PdNi7 (space group P4/mmm), Au substituting for Pd, 11.1% Au by GGA-PBEsol -> density of states within about 0.4 eV of the Fermi level 1.506 states/eV per atom, spin polarisation near the Fermi level -63.40 %, net spin moment of the cell 41.56 μB, largest spin moment on one atom 0.698 μB
orthorhombic NaC (space group Immm), Ba incorporated on the Na sublattice, substitution level 1/16 by r²SCAN -> lattice constant a 4.187 Å, lattice constant b 5.402 Å, lattice constant c 6.467 Å, mean distance from the doped site to its 6 nearest neighbours 2.859 Å, change in volume per atom 3.963 %
monoclinic Ga8N7P (space group Cm), neutral vacant N site (site 1 of 5), supercell of 32 atoms by r²SCAN -> computed widest gap near the Fermi level 0.506 eV, computed gap between filled and empty levels 0.000 eV
tetragonal WMoGeSi3 (space group P4/mmm), neutral vacant Si site (next to 1 Mo, 5 Si and 4 W), 48-site supercell, all Δμ = 0 relative to the elemental phases by r²SCAN -> formation energy 2.80 eV
cubic Mn2CoAl (space group F-43m) by r²SCAN (remark: doubtful: the run may have ended in a false, metastable or unconverged electronic or spin state) -> largest spin moment on one atom 3.664 μB
Hf4SnS10 (space group C2/m) by HSE06+D3 -> computed smallest direct gap 2.133 eV
Pt8Pd (space group I4/mmm), (110) surface, 17.6 Å film by r2SCAN+SOC (remark: doubtful: it includes the strain energy of another functional's geometry) -> surface energy 2.05 J/m²
BaSrCo4O6 (space group C2/m) by r²SCAN -> density 5.527 g/cm³, mean distance to the nearest neighbour 1.983 Å, lattice constant a 7.724 Å, lattice constant b 7.596 Å, lattice constant c 6.020 Å, β of the conventional cell 108.7 °
tetragonal La3RhSe2 (space group I4/mmm), (110) surface plane, 12.1 Å slab by optB88-vdW -> density of states within about 0.2 eV of the Fermi level 0.621 states/eV per atom
hexagonal Ta2Fe3Sn (space group P6_3/mmc), Ga incorporated on the Sn sublattice, substitution level 1/6 by r²SCAN -> density of states within about 0.4 eV of the Fermi level 0.747 states/eV per atom, spin polarisation near the Fermi level 44.01 %, net spin moment of the cell 37 μB, largest spin moment on one atom 2.341 μB
tetragonal Y2Co3ZnGe4 (space group P-4m2), neutral Zn antisite on the Y site, supercell of 30 atoms by r²SCAN -> mean outward shift of the defect site's first shell of neighbours 0.003 Å, largest shift of a host atom 0.129 Å
monoclinic TaW3Mo3N7 (space group Cm), neutral vacant Mo site (site 3 of 3), 42-site supercell, all Δμ = 0 relative to the elemental phases by HSE (remark: doubtful: it includes the strain energy of another functional's geometry) -> formation energy -1.80 eV
hexagonal LaZnSn (space group P6_3/mmc), Hf incorporated on the La sublattice (site 1 of 2), substitution level 1/12 by MS-PBEl (remark: doubtful: it includes the strain energy of another functional's geometry) -> substitution energy 2.48 eV
Au8Ag, slab cut parallel to the (110) plane, approx. thickness: 12 Å, orientation: {100} (parent cubic basis) by r²SCAN -> work function 5.02 eV
orthorhombic Pb2CdSeTe2 (space group Imm2) by HSE -> computed smallest direct gap 1.436 eV
Co2Pt2NiAl, slab cut parallel to the (010) plane, with a thickness of about 7 Å, orientation given in the ordered crystal's own axes by GGA-PBEsol -> density of states within about 0.2 eV of the Fermi level 1.161 states/eV per atom, spin polarisation near the Fermi level -57.51 %, largest spin moment on one atom 1.754 μB
rhombohedral InGa3AsSb3 (space group R3m), (11-20) surface plane, 4.3 Å slab by HSE -> computed band gap 1.71 eV
Fe5Ir7 (space group Cmmm) by r²SCAN (remark: not the ground state) -> bulk modulus 252 GPa
monoclinic NbSn2ReSe8 (space group Cm) by rev-vdW-DF2 -> mean distance from Nb to its 6 nearest neighbours 2.608 Å, mean distance from Sn to its 6 nearest neighbours 2.853 Å
HgP2 (space group P43212) by PET-MAD-S 1.6 (machine-learned potential) -> formation energy 0.02 eV per atom
monoclinic Sc3Ni7B2 (space group C2/m), neutral vacant Ni site (12-fold site), 36-site supercell, all Δμ = 0 relative to the elemental phases by r²SCAN -> formation energy 2.46 eV
hexagonal ZrAgAl (space group P-62m), (10-10) surface plane, 17.6 Å slab by GGA-PBEsol -> work function 3.80 eV
A15 V3Pd, Ir incorporated on the vanadium sublattice, substitution level 1/24 by r2SCAN-L (remark: doubtful: it includes the strain energy of another functional's geometry) -> substitution energy -0.81 eV
monoclinic BaLaAuTe3 (space group P2_1/m), neutral vacant Te site (next to 3 Au, 2 Ba and 1 La), supercell of 24 atoms by HSE -> computed widest gap near the Fermi level 1.059 eV, computed gap between filled and empty levels 1.059 eV
orthorhombic SrCaZnAs2 (space group Cmc2_1), (110) surface plane, 8.2 Å slab by vdW-DF3-opt2 (remark: doubtful: it includes the strain energy of another functional's geometry) -> surface energy 1.04 J/m²
cubic Ta6GaSb (space group Pm-3), Nb incorporated on the Ta sublattice, substitution level 1/24 by r²SCAN -> substitution energy -0.21 eV
LaFI2, Bi incorporated on the La sublattice in a sheet, substitution level 1/9 by r2SCAN+rVV10 -> ionization energy 6.79 eV
monoclinic ScBi4SbTe9 (space group Cm), Pb incorporated on the Bi sublattice (site 3 of 4), substitution level 1/12 by HSE06+D3(BJ) -> substitution energy 0.19 eV
orthorhombic YCo2AlC (space group Cmcm), (100) surface plane, 7.6 Å slab by r2SCAN+rVV10 -> work function 4.27 eV
triclinic Mg13Ag2 (space group P-1), Au incorporated on the Ag sublattice, substitution level 1/6 by r²SCAN -> substitution energy -1.01 eV
tetragonal Li2BaSiTe4 (space group I-42m), Sb incorporated on the Te sublattice, substitution level 1/16 by r²SCAN -> net spin moment of the cell 1 μB, largest spin moment on one atom 0.264 μB
Cu2In2Sb (space group C2/m), (100) surface, 12.9 Å film by optB86b-vdW -> density of states within about 0.2 eV of the Fermi level 0.461 states/eV per atom